Simulation summary

Formula & Case & Functional & Remark & Result \\
\hline
gaseous AuMe(PEt3) & - & PBE0-D3(BJ) & - & r(Au-C) between the central atom and the ligand 2.057 Å; r(Au-P) between the central atom and the ligand 2.291 Å; q$_{IAO}$ of the central Au 0.22 e; QTAIM charge on the central Au -0.06 e \\
β-Si$_3$N$_4$(0001) with 6.0 surface NH$_2$ and 6.0 surface NH species per square nanometre & reaction N-Hf(NH2)2(NEtMe)* + NH3 → N-Hf(NH2)3* + HNEtMe (co-reactant's ligand exchange; following N-H* + Hf(NEtMe)4 → N-Hf(NEtMe)3* + HNEtMe and then N-Hf(NEtMe)3* + NH3 → N-Hf(NH2)(NEtMe)2* + HNEtMe and then N-Hf(NH2)(NEtMe)2* + NH3 → N-Hf(NH2)2(NEtMe)* + HNEtMe; the grafted Hf is bonded to one NH and one NH2 of the surface), surface supercell of 1.50 nm² & rev-vdW-DF2//r2SCAN+rVV10 & not checked against measurements & pre-reaction adsorption energy, negative when bound -0.53 eV; ΔE$_{rxn}$ from the separated reactants to the separated products 0.19 eV; reaction energy ΔE, separated reactants → separated products, at the most favorable site found 0.17 eV; reaction energy to the adsorbed product state, referenced to the separated reactants, before desorption -0.08 eV; desorption energy of the gaseous product 0.27 eV \\
O-site Cl dopant in a-InGaZnO$_4$ (270 K/ps quench) & averaged across sites, E$_F$ at the CBM, relative to half the Cl$_2$ and half the O$_2$ energies & HSE06 (relaxed in HSE06) & a learned potential made the glass; not checked against measurements; some of its traps are shallow in r2SCAN, and may ionise in a larger cell & formation energy in charge state -1 2.85 eV \\
amorphous In-Zn-O with In:Zn = 1:1 & In atom (bonded to 5 O; 2.63 Å from the defect) at interstitial H (charge +1; as a hydroxyl; nearest metals In at 2.3 Å, Zn at 2.5 Å, In at 2.6 Å, In at 2.6 Å and In at 2.9 Å) & r2SCAN & such values missed their lab check, which had only other elements; a learned potential made the glass & nuclear quadrupole interaction constant C_Q(¹¹⁵In) 255 MHz; electric-field-gradient (EFG) asymmetry η 0.87 \\
bare Cu(111) surface & ordered monolayer of the thiol C4H10S (R-SH → RS* + ½ H2, R = butyl), 5.21 × 10¹⁴ molecules/cm², 2 per cell & r2SCAN+rVV10 on rev-vdW-DF2 geometries & not checked against measurements; without the metal adatoms that real thiolates bind & reaction energy per molecule relative to the uncoated surface and gas-phase molecules (negative = favorable) -1.59 eV \\
gaseous Co(CO)2(NO)(OH2)⁺ & doublet, cation of: aquadicarbonyl(nitrosyl)cobalt & ωB97X-D3(BJ) & - & Co Hirshfeld charge 0.23 e; least positive net Hirshfeld charge on one coordinated CO 0.16 e; highest q$_{Hirshfeld}$ among the carbonyl ligands 0.17 e; Hirshfeld charge on the nitrosyl ligand 0.15 e; Hirshfeld charge on the aqua ligand 0.29 e; Hirshfeld spin on Co 1.79 \\
clean Co(0001) surface & reaction MoO2Cl2 → MoO2Cl* + Cl*, supercell area of 0.84 nm² & r2SCAN+rVV10 & not checked against measurements & ΔE$_{rxn}$ (separated reactants → adsorbed products, surface annealed) -3.24 eV \\
tBuCOOH adsorbed on amorphous SiO2 with 4.1 Si-CH3 per nm² & coverage 0.69 per nm², reacted: C6H13O2 (with CH3 from the surface, on Si) & RPBE-D3//r2SCAN+rVV10 & not checked against measurements; one small patch, and a learned potential made the glass; other products may be lower & adsorption energy of the reacted state relative to the gas-phase molecule (negative if exothermic) -0.69 eV \\
bare TiN(100) slab & reaction [C2H6N]* + RuCp2 → C5H5* + [C2H6N]Ru(C5H5) (RuCp2 = bis(cyclopentadienyl)ruthenium) at a full inhibitor layer of bis(dimethylamino)dimethylsilane (bound by SiMe2(NMe2)2 → SiC4H12N* + C2H6N*; 1.1 per nm²), less one molecule per cell,, supercell area of 1.78 nm² & rev-vdW-DF2//r2SCAN+rVV10 & not checked against measurements; from a constrained structure, not a true saddle & transition-state energy relative to the separated reactants 3.55 eV; reaction barrier from the adsorbed state 4.24 eV \\
clean GaN (10-10) & reaction AlCH3(g) → AlCH3* (adsorption of a growth species), surface supercell of 1.32 nm² & r2SCAN+rVV10 & not checked against measurements & adsorption energy E$_{ads}$ (negative if bound) -3.38 eV \\
diamond (C) & hydrogen-carbon pair (H$_{i}$–C$_{i}$), charge 0, spin 1/2, about Cs symmetry, nucleus: C with 4 C at 1.44 to 1.58 Å, 2.23 Å from the atom with the most spin, mean of 2 alike & DD-PBE0 on HSE06 geometries & - & isotropic ¹³C hyperfine coupling constant 61.8 MHz; dipolar part of the ¹³C hyperfine interaction, (A∥ − A$_{iso}$)/2 5.89 MHz; site spin magnetisation (Voronoi-cell integration) 0.043 electrons \\
the reaction TiBr3* → TiBr2* + Br* on Si-terminated C54-TiSi2(111) & - & harmonic transition-state theory on r2SCAN+rVV10//rev-vdW-DF2 & the same calculation in rev-vdW-DF2 missed its lab check on barriers & 200 °C forward rate constant, log10(k/s⁻¹) 11.0; 300 °C forward rate constant, log10(k/s⁻¹) 11.2; 400 °C forward rate constant, log10(k/s⁻¹) 11.4; log10 of the reverse rate coefficient in s⁻¹ per surface site at 300 °C, for unit coverages of the reacting species 10.5 \\
D022 Al$_3$Ta & D0_22 structure, (100) single crystal, in-plane transport perpendicular to [010], fully diffuse surface scattering (p = 0) & r2SCAN + a Boltzmann size-effect model & not checked against measurements; its bulk resistivity comes from a calculation that missed its lab check & ρ(295 K) of a square wire, w = h = 5 nm 105 μΩ cm; ρ(295 K) of a square wire, w = h = 10 nm 68.9 μΩ cm; ρ(295 K) of a square wire, w = h = 20 nm 48.8 μΩ cm \\
isolated Cu atom on suspended pristine single-layer h-BN & - & rev-vdW-DF2 on r2SCAN+rVV10 geometries & the same calculation in r2SCAN+rVV10 missed its lab check & E$_{bind}$ at the most favourable binding site, free-atom reference, positive when bound 0.35 eV; E$_{TS}$ (through-sheet penetration, free atom = 0) 6.16 eV \\
extra gallium atom in organosilicate glass (SiCOH) with one methyl group per three Si & charge state +1, averaged over cells & r2SCAN+rVV10 on r2SCAN geometries & not checked against measurements; the glass is a bond-switching model & energy barrier to migrate 10 Å from the most stable site 0.52 eV \\
amorphous Al$_2$O$_3$ film surface with an areal OH density of 7.2/nm² & ethanethiol adsorbed, supercell area of 1.11 nm² & transition-state theory on optB88-vdW//r2SCAN+rVV10 & not checked against measurements; one patch of a glass that a learned potential made; the slab has a lower form & Arrhenius activation energy of molecular desorption at 250 °C 0.78 eV; 150 °C rate constant for desorption as the intact molecule, as log10(k/s⁻¹) 7.7; 250 °C rate constant for desorption as the intact molecule, as log10(k/s⁻¹) 9.5; 350 °C rate constant for desorption as the intact molecule, as log10(k/s⁻¹) 10.7; 450 °C rate constant for desorption as the intact molecule, as log10(k/s⁻¹) 11.5 \\
N$_2$H$_4$* + O* → NH$_2$NH* + OH* on W(110) & - & RPBE//rev-vdW-DF2 & not checked against measurements & reaction energy with each species adsorbed separately 0.07 eV \\
gas-phase ion-pair formation e⁻ + MoCl4(OtBu) → MoCl3(OtBu)⁺ + Cl⁻ + e⁻ & - & B2GP-PLYP-D3(BJ)//ωB97X-D3(BJ) & not checked against measurements & thermodynamic threshold (T = 0 K) 6.58 eV \\
C$_2$H$_5$ adsorbed on Pt(111) & A = 1.29 nm² & RPBE//rev-vdW-DF2 & - & average formation energy per adsorbate with respect to CH$_4$ and H$_2$ gases, 7.0 adsorbates/nm² 2.15 eV; average formation energy per adsorbate with respect to CH$_4$ and H$_2$ gases, 7.8 adsorbates/nm² 2.41 eV; average formation energy per adsorbate with respect to CH$_4$ and H$_2$ gases, 9.3 adsorbates/nm² 2.90 eV \\
PH$_3$ adsorbed at the (011) face of PtSi with Si termination (axis convention b < a < c) & - & rev-vdW-DF2 & this method missed its lab check & binding energy to the surface (negative if bound) -0.77 eV \\
reaction 2 NH* → NH2* + N* on N-terminated ε-TaN(10-11) & - & RPBE//rev-vdW-DF2 & a much lower path may exist & barrier height from the separately adsorbed reactants 2.19 eV \\
gaseous Re(NH2)⁻ & sextet, anion of: amidorhenium & PBE0-D3(BJ)//ωB97X-D3(BJ) & a structure keeps a stray imaginary mode & relative electronic energy of the quartet state (sextet = 0) 0.50 eV \\
Cu at the (530)[001] Σ17 symmetric tilt GB in bcc Mo & solute replacing Mo at 3.0 Å from the GB plane, coverage of 1 atom per 0.87 nm² & r2SCAN & this method missed its lab check & segregation energy ΔE$_{seg}$ from a bulk Mo substitutional site (negative if bound) -0.30 eV \\
Si$_2$Cl$_6$ on clean RuAl(110) & associative (non-dissociative) adsorption at 1.00 nm⁻² & r2SCAN+rVV10 & this method missed its lab check; at best metastable, as a reacted form is lower in r2SCAN+rVV10 & ΔE$_{ads}$ (negative means binding) -1.52 eV \\